Simulation summary

bare rutile SnO2(110), ligand transfer O* + PF5 → O-PF4* + F*, which hands F to a top Sn atom (originally bonded to 5 O), 1.29 nm² cell / r²SCAN+rVV10 (remark: sensitive to the slab's thickness; the saddle may be that of another motion) / Bader charge of the reacting Sn atom at the transition state: 2.65 e / Bader charge of the reacting O atom at the transition state: -1.43 e / Bader charge of the reacting P atom at the transition state: 3.99 e / Bader charge of the reacting F atom at the transition state: -0.74 e